Relaxed structures from a DFT study of the reaction Cu(Me-amd)* → Cu* + Me-amd* on Al-terminated θ-CuAl2(001) precovered with 21.9 Cu per nm²

They can include metastable forms and reference structures, such as a clean host or a free molecule. Learned potentials proposed many of the starting structures, and made any amorphous part.

A slab (Al64Cu56), relaxed in rev-vdW-DF2 with the first 48 atoms held:
120
Lattice="12.0884 0 0 0 12.0884 0 0 0 27.5" pbc="T T F"
Al 3.979 0.957 6
Al 10.023 0.957 6
Al 0.957 2.065 6
Al 7.001 2.065 6
Al 5.088 3.979 6
Al 11.132 3.979 6
Al 2.065 5.088 6
Al 8.11 5.088 6
Al 3.979 7.001 6
Al 10.023 7.001 6
Al 0.957 8.11 6
Al 7.001 8.11 6
Al 5.088 10.023 6
Al 11.132 10.023 6
Al 2.065 11.132 6
Al 8.11 11.132 6
Cu 0 0 7.218
Cu 6.044 0 7.218
Cu 3.022 3.022 7.218
Cu 9.066 3.022 7.218
Cu 0 6.044 7.218
Cu 6.044 6.044 7.218
Cu 3.022 9.066 7.218
Cu 9.066 9.066 7.218
Al 2.065 0.957 8.435
Al 8.11 0.957 8.435
Al 5.088 2.065 8.435
Al 11.132 2.065 8.435
Al 0.957 3.979 8.435
Al 7.001 3.979 8.435
Al 3.979 5.088 8.435
Al 10.023 5.088 8.435
Al 2.065 7.001 8.435
Al 8.11 7.001 8.435
Al 5.088 8.11 8.435
Al 11.132 8.11 8.435
Al 0.957 10.023 8.435
Al 7.001 10.023 8.435
Al 3.979 11.132 8.435
Al 10.023 11.132 8.435
Cu 0 0 9.653
Cu 6.044 0 9.653
Cu 3.022 3.022 9.653
Cu 9.066 3.022 9.653
Cu 0 6.044 9.653
Cu 6.044 6.044 9.653
Cu 3.022 9.066 9.653
Cu 9.066 9.066 9.653
Al 2.024 5.076 10.636
Al 4.037 7.112 10.742
Al 7.068 8.024 10.707
Al 0.964 8.107 10.694
Al 3.987 0.956 10.814
Al 0.975 2.07 10.83
Al 5.108 3.981 10.819
Al 10.002 7.01 10.81
Al 11.035 10.093 10.76
Al 2.069 11.13 10.835
Al 8.136 11.168 10.821
Al 10.096 0.994 10.894
Al 7.035 2.057 10.867
Al 11.134 3.981 10.875
Al 8.033 5.016 10.869
Al 5.067 10.022 10.871
Cu 6.07 0.005 12.126
Cu 3.07 3.067 12.093
Cu 12.059 6.13 12.139
Cu 9.103 2.978 12.196
Cu 5.922 6.041 12.2
Cu 8.992 9.149 12.185
Cu 0.086 12.084 12.174
Cu 2.913 9.157 12.269
Cu 3.141 5.851 12.573
Cu 8.365 6.719 12.717
Cu 0.216 9.269 12.668
Cu 6.278 8.775 12.806
Al 4.599 1.593 13.434
Al 1.356 4.353 13.375
Al 10.501 4.729 13.528
Al 7.556 1.454 13.595
Al 1.567 1.587 13.551
Al 10.512 10.698 13.608
Al 10.778 1.448 13.678
Al 4.67 4.365 13.714
Al 7.427 4.537 13.651
Al 1.536 7.434 13.742
Al 10.561 7.677 13.741
Al 4.553 10.675 13.652
Al 7.609 10.739 13.656
Al 4.468 7.426 13.824
Al 1.664 10.952 13.822
Cu 8.143 8.434 14.594
Cu 9.124 3.022 14.723
Cu 0.086 3.165 15.013
Cu 2.995 9.122 15.001
Cu 9.155 0.002 15.119
Cu 3.261 0.394 15.1
Cu 5.929 2.826 15.118
Cu 3.017 2.986 15.119
Cu 2.805 5.576 15.12
Cu 0.197 5.697 15.101
Cu 9.002 6.151 15.112
Cu 5.904 0.267 15.167
Cu 5.804 8.988 15.249
Cu 0.16 9.25 15.169
Cu 9.842 9.69 15.842
Cu 11.483 11.52 15.913
Cu 1.076 1.161 15.979
Al 6.75 6.795 16.003
Cu 5.049 4.961 16.081
Cu 7.427 10.601 16.101
Cu 7.793 1.665 16.229
Cu 10.588 1.734 16.225
Cu 7.576 4.387 16.162
Cu 10.38 4.489 16.178
Cu 10.91 7.391 16.161
Cu 1.565 7.487 16.21
Cu 4.221 7.324 16.262
Cu 4.429 10.674 16.273
Cu 1.782 10.839 16.303
